Calculated properties

RPBE ΔSCF on r²SCAN+rVV10 geometries run on bare Cu(111), F atom (bonded to I, and to Cu of the surface; F-I 2.13 Å, F-surface Cu 2.12 Å; one of 2 alike) of intact adsorbed IF5, coverage 1.14 per nm² (remark: not checked against measurements; partly dissociated, with a bond stretched by over 18%) finished: core-level shift (CLS) of F 1s, after addition of the surface's pre-adsorption work function, with respect to F bonded to I and 1.89 Å from its heavy neighbour in the free IF₅ molecule = -4.77 eV
r²SCAN run on a-InGaZnO₄ (cooling rate 270 K/ps), Zn atom (bonded to 5 O; 2.32 Å from the defect) at interstitial H (charge -1; as H on metal; nearest metals Ga at 1.6 Å, Zn at 2.3 Å, Zn at 2.5 Å, In at 3.1 Å and Ga at 3.1 Å) (remark: not checked against measurements; a learned potential made the glass; usually not the lowest form at this charge; without the cell's charged background, about 0.2 eV higher per unit of positive charge; with the core hole its sign may differ) finished: initial-state ΔBE(Zn 1s) vs. the Zn mean in the defect-free film = -0.06 eV, initial-state ΔBE(Zn 1s) vs. the same atom without the defect = -0.12 eV
optB88-vdW//rev-vdW-DF2 run on MoF₆_ads + SiH₃_ads → MoF₅_ads + SiH₃F_ads over Mo(111) (remark: this method puts whole depositions too far uphill) finished: ΔE_rxn (species adsorbed separately) = -0.83 eV
PBE0-D3(BJ)//ωB97X-D3(BJ) run on gaseous SiCpCl3, name: trichloro(cyclopentadienyl)silane (remark: not checked against measurements) finished: IP_vert = 8.67 eV, adiabatic ionisation potential (AIP) = 8.31 eV, AEA = 0.51 eV, vertical detachment energy of the anion = 2.57 eV
HSE06 run on 4H-SiC, Si-on-C antisite defect, 4H polytype, charge +1, spin 1/2, on the quasi-cubic site of C, about C1 symmetry, nucleus: Si with 3 C at 1.85 to 1.88 Å and 1 Si at 2.20 Å, 2.2 Å from the atom with the most spin (remark: the isotropic part lacks core polarization) finished: isotropic HFCC of ²⁹Si = 0.53 MHz, anisotropic ²⁹Si hyperfine constant b (A∥ = a + 2b) = -14.7 MHz
RPBE on rescaled rev-vdW-DF2 geometries run on O in place of one Co atom 3.8 Å below the Si-terminated CoSi2(111) surface, O relaxes off the site (remark: the same calculation in rev-vdW-DF2 missed its lab check on pure metals; the thin clean slab is slightly more stable with its upper planes slid) finished: substitutional formation energy (O from H₂O(g) − H₂(g), Co to ferromagnetic solid Co) = 2.40 eV
ωB97M-V//r²SCAN+rVV10 run on TiF₄ precursor or gas species adsorbed on hydroxylated anatase TiO₂(001), terminal OH site density 4.7/nm², intact molecule, surface coverage 0.78 nm^-2 (remark: not checked against measurements; partly dissociated, with a bond stretched by over 18%; the real surface's reconstruction is left out) finished: ΔE_ads (negative means binding) = -1.45 eV
transition-state theory on rev-vdW-DF2//r²SCAN+rVV10 run on amorphous Si₃N₄ with surface densities of 4.3 NH₂ and 4.3 NH per nm², reaction RuO4 → RuO4* (in which the surface's Si-N bond parts), 1.16 nm² slab cell, gas phase at 10 Pa (remark: this method missed its lab check on sticking probabilities; an electron probably moves on adsorption; an unconfirmed saddle; its edge-sharing tetrahedra may be unusually reactive; its electronic state is in doubt; one patch of a glass that a learned potential made; the slab has a lower form; with estimated vibrations) finished: lg(r_net / s⁻¹) per site, competing pathways excluded, T = 150 °C = -5.2, lg(r_net / s⁻¹) per site, competing pathways excluded, T = 250 °C = -4.8, lg(r_net / s⁻¹) per site, competing pathways excluded, T = 350 °C = -5.9, lg(r_net / s⁻¹) per site, competing pathways excluded, T = 450 °C = -6.8
r²SCAN+rVV10 with HSE06 band edges run on h-BN (P63/mmc), Li on B's site (remark: an unsure finite-size correction; the host's gap may be too narrow) finished: transition level ε(-2/-1) measured from the VBM = 3.42 eV, transition level ε(-2/-1) measured down from the CBM = 2.09 eV
LAK on r²SCAN geometries run on amorphous In-Ga-Zn oxide (In:Ga:Zn = 5:1:6), In atom (bonded to 4 O; 3.74 Å from the defect) at an O vacancy (charge +2; the missing O was bonded to 2 In and 2 Zn; nearest metals Zn at 1.9 Å, In at 2.2 Å, In at 2.3 Å, Zn at 2.6 Å and Ga at 3.2 Å) (remark: such values missed their lab check, which had only other elements; a learned potential made the glass) finished: ¹¹⁵In quadrupole coupling C_Q (eQV_zz/h) = 190 MHz
RPBE ΔSCF on r²SCAN+rVV10 geometries run on clean C54 TiSi₂(001) surface, C atom (bonded to 2 H, C and Ga; one of 2 alike) of intact adsorbed GaEt3, adsorbate coverage of 0.64 per nm² (remark: not checked against measurements; the thin slab distorts; the surface is metastable, as it has a lower form; at best metastable, as a reacted form is lower) finished: core-level C 1s binding-energy shift (relative to C bonded to 2 H, C and Ga in gaseous GaEt3, after adding the adsorbate-free surface's work function) = -1.95 eV
optB88-vdW//r²SCAN+rVV10 run on amorphous MoO₃ slab with a surface OH density of 4.1 per nm², modeling the native oxide on molybdenum, HfCl4 adsorbed on a full inhibitor layer of (dimethylamino)trimethylsilane (bound by SiMe3(NMe2) + H* → SiC3H9* + C2H7N; 2.7 per nm²), A = 1.46 nm² per cell (remark: not checked against measurements; one patch of a glass that a learned potential made) finished: adsorption energy for molecular (undissociated) adsorption, negative if favourable = -1.04 eV
ωB97M-V/C-PCM//B3LYP-D4 with no outer waters run on [MoOF₃(OH)(H₂O)]⁻ + HF = [MoOF₄(H₂O)]⁻ + H₂O (aqueous) (remark: not checked against measurements, and ωB97M-V/SMD's mean absolute error on binding constants is 8.1 log units) finished: logarithmic equilibrium constant log K at 25 °C = 6.7
RPBE//rev-vdW-DF2 run on SiH₂N(CH₃)₂ on Si-terminated tetragonal WSi₂(112) (remark: the same calculation in rev-vdW-DF2 missed its lab check) finished: E_form using CH₄, NH₃, SiH₄ and H₂ gases as references = 1.30 eV
r²SCAN+rVV10 run on RuAl(110) surface carrying 8.0 adsorbed chlorine atoms per nm², with no adsorbates beforehand, surface area of 1.00 nm² per cell (remark: r2SCAN+rVV10's magnetism here may be an artefact; this method missed its lab check on level shifts) finished: vacuum level relative to the Fermi level = 4.94 eV, ΔΦ relative to the unmodified surface = 0.11 eV
RPBE + harmonic transition-state theory on rescaled r²SCAN geometries and vibrations run on Al (Fm-3m), N diffusing interstitially (remark: the same calculation in r2SCAN missed its lab check on diffusivities) finished: common logarithm of the diffusion constant in m² s⁻¹ at 100 °C = -18.4, common logarithm of the diffusion constant in m² s⁻¹ at 400 °C = -12.8, common logarithm of the diffusion constant in m² s⁻¹ at 800 °C = -10.2, effective activation energy of diffusivity, −kB d(ln D)/d(1/T), at 400 °C = 0.93 eV, log₁₀[D₀/(m² s⁻¹)] at 400 °C = -5.8
HSE06 ΔSCF on r²SCAN+rVV10 geometries run on OH-terminated amorphous HfO₂ (6.7 OH nm⁻²), Hf atom (in C11H24HfN3; bonded to 3 N and 5 C, and to 2 O of the surface) of reacted HfCp(NMe2)3 (split into C9H17HfN2 (on O) and C2H7N (with H from the slab, with no bond to the surface)), adsorbate coverage of 0.84 per nm² (remark: not checked against measurements; one small patch, and a learned potential made the glass; other products may be lower; less sure for a transition metal in a compound) finished: Hf 4f7/2 binding energy shift with respect to Hf coordinated by 3 N and 5 C in gas-phase CpHf(NMe2)3 = -0.46 eV
r²SCAN run on Ti₂AlN (P6₃/mmc), glide on (0001) with slip vector 1/3[11-20], interplanar spacing 2.24 Å at the slip plane finished: modulus of the Burgers vector for this slip = 2.977 Å
ωB97X-D3(BJ) run on gas-phase reaction MoOF4 + SiH(OSiH3)3 → MoO(Si(OSiH3)3)F3 + HF, second reactant: a molecular model of a hydride; surface modeled: silica finished: Mo–Si internuclear separation for the new bond in the first-listed product = 2.54 Å, BO_Mayer(Mo–Si) of the new bond in product 1 = 0.81, net atomic charge of Mo in the first product by Hirshfeld partitioning = 0.91 e, distance between the newly bonded H and F atoms in the second product = 0.93 Å, MBO(H–F) for the new bond in the second product = 0.97
r²SCAN run on Co solute at the Σ13 (31-40)/[0001] symmetrical tilt grain boundary of hcp Ru, Ru substitutional site, 0.6 Å off the boundary plane, 1 solute/0.83 nm² (remark: this method missed its lab check) finished: E_seg relative to a substitutional site in bulk Ru (negative if bound) = -0.63 eV
HSE06-D3//r²SCAN+rVV10 run on HI adsorbed on Si0.5Ge0.5(100)-(2×1), with one H on each dimer atom, coverage 0.82 per nm², intact (remark: not checked against measurements; one random arrangement of the alloy) finished: ΔE_ads (negative means binding) = -0.33 eV
transition-state theory on PBEsol with r²SCAN+rVV10's prefactor run on a single Os adatom on Os(0001) (remark: the same calculation in r2SCAN+rVV10 missed its lab check on barriers) finished: rate constant k_hop(25 °C) per path, easiest direction = 0.11 s⁻¹, rate constant k_hop(100 °C) per path, easiest direction = 57 s⁻¹, rate constant k_hop(250 °C) per path, easiest direction = 71000 s⁻¹, rate constant k_hop(400 °C) per path, easiest direction = 3.7e+06 s⁻¹
B2GP-PLYP-D3(BJ)//ωB97X-D3(BJ) run on gas-phase dissociative ionization e⁻ + SiCl2(py) → SiCl(py)⁺ + Cl + 2 e⁻, py: pyridine (remark: not checked against measurements) finished: thermodynamic threshold (T = 0 K) = 9.90 eV
transition-state theory with Eckart tunneling on PW6B95-D3(BJ)//ωB97X-D3(BJ) run on MoO₂F₂ + HI → MoO₂FI + HF (gas-phase protonolysis) (remark: the same calculation in ωB97M-V missed its lab check on rates) finished: log₁₀[k∞(100 °C)/(cm³ molec⁻¹ s⁻¹)] = -20.2, log₁₀[k∞(200 °C)/(cm³ molec⁻¹ s⁻¹)] = -18.8, log₁₀[k∞(300 °C)/(cm³ molec⁻¹ s⁻¹)] = -17.8, log₁₀[k∞(400 °C)/(cm³ molec⁻¹ s⁻¹)] = -17.0
r²SCAN+rVV10 run on clean (110) surface of NiAl, Cl atom (bonded to Al and 2 Ni of the surface) of reacted MoOCl4 (split into Cl3MoO (on Al and Ni) and Cl (on Al and Ni)), adsorbate coverage of 1.08 per nm² (remark: other products may be lower) finished: adsorbate–surface Cl–Al bond length = 2.30 Å, smallest r(Cl–Ni) to a substrate atom = 2.43 Å, maximum Cl–Ni bond distance to the substrate = 2.44 Å, z − z(top heavy atom of the adsorbate-free surface) = 1.7 Å
r²SCAN ΔSCF on r²SCAN+rVV10 geometries run on AlN(10-10) with one OH adsorbed at each top-layer Al site and one H at each top-layer N site, surface Al atom (bonded to O and 3 N; 1.6 Å below the surface's top heavy atom; one of 6 alike) (remark: its lab check passed, but had no case like this; the surface is metastable, as it has a lower form) finished: Al 2p3/2 chemical shift referenced to the substrate's own Al 2p3/2 line = 0.15 eV, initial-state component of the Al 2p3/2 binding energy shift with respect to the substrate line = -0.28 eV, final-state relaxation term in BE(Al 2p3/2) − BE(substrate Al 2p3/2) = 0.43 eV
r²SCAN run on polar orthorhombic (Pca21) Hf₀.₅Zr₀.₅O₂ with Gd on 12.5% of the cation sites and compensating vacancies on 3.12% of the O sites, (001) film, equibiaxial strain 0%, one SQS realization, cell contents Hf₁₄Zr₁₄Gd₄O₆₂ (remark: not checked against measurements; 4f levels left out) finished: calculated Eg (counting any defect levels) = 4.2 eV
r²SCAN+rVV10 run on orthorhombic antipolar Hf₀.₅Zr₀.₅O₂ (space group No. 61, Pbca) containing magnesium on 3.12% of its cation sites and charge-balancing oxygen vacancies on 1.56% of its O sites, -2% biaxial strain relative to the polar phase's (001) plane, lowest-energy orientation for this phase, one Zr₁₆Hf₁₅MgO₆₃ SQS cell finished: effective coordination of O atoms = 3.4, mean bond length at O sites = 2.135 Å
CCSD(T)//ωB97X-D3(BJ) run on gas-phase dissociation tBuSH → tBu + SH, parent molecule: tert-butanethiol (remark: not checked against measurements) finished: 0 K bond dissociation energy = 3.08 eV
r²SCAN+rVV10 run on one Ag atom on free-standing pristine hexagonal bilayer SiO2, at its deepest site finished: vertical distance from the sheet midplane = 0.01 Å, net Bader charge of Ag = 0.09 e, site-projected moment of Ag (Hirshfeld scheme) = 0.57 Bohr magnetons, total spin moment of the cell = 1 Bohr magnetons, distance of closest approach between Ag and O atoms = 3.08 Å, distance of closest approach between Ag and Si atoms = 3.44 Å
rev-vdW-DF2 run on As substituting for one Ni atom at a depth of 0.1 Å in Ni/Si-terminated NiSi(010), off-site relaxation of As, indices for a cell with b < a < c (remark: this method missed its lab check on pure metals) finished: reaction energy for substituting As for Ni, consuming AsH₃(g) and releasing 3/2 H₂(g) and ferromagnetic Ni(s) = -0.58 eV, energy of the impurity at this site relative to the same kind of site 5.0 Å deep (negative means more stable here) = -3.26 eV
rev-vdW-DF2 run on SiCH3 adsorbed on Si-terminated TaSi2(10-12) (remark: this method missed its lab check) finished: formation energy E_f with respect to gaseous CH₄, SiH₄ and H₂ = -0.57 eV